Simulation summary

Formula, Symmetry, System, Method, Remark, Result
La3Pd4Si4, "Immm, #71", "(100) surface plane, La3Pd4Si4-terminated, with La3Pd4Si4 beneath", DFT (r2SCAN), -, azimuthally averaged tensile surface stress 1.1 N/m
Cu2MgSiS4, "Pmn2_1, #31", V_Si, r2SCAN with HSE06 band edges, -, number of unpaired spins in charge state -4 0.00
θ-Al2O3, "C2/m, #12", H_i-Hf_Al pair, DFT (r2SCAN), -, metastable (+1/+2) level relative to the valence band maximum 3.69 eV; metastable (0/+1) level relative to the valence band maximum 1.36 eV
Sn2P2Se6, "P2_1/c, #14", "N_Se, 4e site (0.29, 0.7, 0.96)", hybrid DFT (HSE06), further charges may be stable, acceptor ionization energy (-1/0) 0.07 eV; (-1/0) level's depth below the conduction band minimum 1.64 eV
KSi2P3, "C2/c, #15", "(11-1) surface plane, Si-terminated, with 2 P and 2 P beneath", DFT (r2SCAN), -, filled surface-state position with respect to the VB maximum 1.13 eV; azimuthally averaged tensile surface stress 0.7 N/m
AgZn2AlSe4, "I-42m, #121", "Li_Zn, under the most favorable growth conditions for the defect", r2SCAN with HSE06 band edges, further charges may be stable, defect formation energy at the valence band maximum (q = 0) 0.64 eV; defect formation energy at the valence band maximum (q = -1) 1.13 eV
wurtzite AlN, -, Hf_Al-Ca_Al pair, DFT (r2SCAN), -, E(d = 4.37 Å) − E(nearest pair) for q = 0 (lowest found) 0.20 eV
Ba2Si3O8, "P2_1, #4", "P_Si, 2a site (0.15, 0.02, 0.39), most favorable growth conditions for the defect", r2SCAN with HSE06 band edges, -, defect formation energy with EF halfway between the VBM and CBM 0.16 eV
monoclinic GeAs, -, -, r2SCAN+rVV10, -, cell volume per atom 23.6 Å^3/atom
MnFeB2, "P2_1/m, #11", "(012) surface plane, terminated by 2 B, with MnFe beneath", DFT (r2SCAN), -, E_surf 2.17 J m-2
AgZnPO4, "P2_1, #4", "N_O, 2a site at (0.23, 0.17, 0.68)", r2SCAN with HSE06 band edges, further charges may be stable, no-phonon line energy for electron trapping by the defect in charge state 0 1.64 eV; relaxation energy for electron capture in charge state 0 0.97 eV; mean energy of the phonons coupled to electron capture by a center of charge 0 77 meV; classical barrier for nonradiative electron capture in the 0 charge state 0.12 eV
HfZrO4, "Pc, #7", "W_Hf-La_Zr pair, ordered alloy structure", hybrid DFT (HSE06), -, (-2/-1) level relative to the valence band maximum 4.88 eV; (-2/-1) level's depth below the conduction band minimum 0.70 eV; (-3/-2) level relative to the valence band maximum 4.96 eV; (-3/-2) level's depth below the conduction band minimum 0.63 eV